Compound	Symmetry	Theory	Result
RbPbTaS4	P21/m	r²SCAN shifted to the HSE06 gap+SOC	index of refraction at 589 nm almost perpendicular to the ab-plane 2.46; refractive index along the b axis at 589 nm 2.52; refractive index for 589 nm light polarised at an angle of 3° to the a-axis 2.68
K4CeTb3S8	R-3m	r²SCAN+rVV10 shifted to the HSE06 gap	real part of the refractive index at 589 nm with the electric field perpendicular to c 2.10; refractive index along the c axis at 589 nm 1.99
triclinic C13H13NO3	P-1, triclinic	r²SCAN+rVV10 shifted to the HSE06 gap	refractive index for 589 nm light polarised at an angle of 28° to the a-axis 1.52; refractive index (589 nm, 40° from c) 1.95; refractive index n at 47° from [010] (λ = 589 nm) 2.02
SrZrN2	R-3m	r²SCAN shifted to the HSE06 gap	real part of the refractive index at 589 nm with the electric field perpendicular to c 3.35; refractive index along the c axis at 589 nm 3.19
monoclinic CuInHfTe3	P21/m, monoclinic	r²SCAN+rVV10 shifted to the HSE06 gap	refractive index along the a axis at 589 nm 4.46; refractive index along the b axis at 589 nm 4.57; index of refraction at 589 nm for light polarized perpendicular to the ab-plane 5.05
monoclinic Sr2Ga2SiO7	P21, monoclinic	r²SCAN shifted to the HSE06 gap	refractive index along the b axis at 589 nm 1.71; index of refraction at 589 nm almost perpendicular to the ab-plane 1.71; refractive index for 589 nm light polarised at an angle of 6° to the a-axis 1.73
KAgUSe3	Cmcm	r²SCAN+rVV10 shifted to the HSE06 gap	refractive index along the a axis at 589 nm 2.86; refractive index along the b axis at 589 nm 2.41; refractive index along the c axis at 589 nm 2.75
Bi3O4F	C2	r²SCAN shifted to the HSE06 gap	refractive index along the b axis at 589 nm 2.22; refractive index for 589 nm light polarised at an angle of 18° to the a-axis 2.25; refractive index (589 nm, 28° from c) 2.30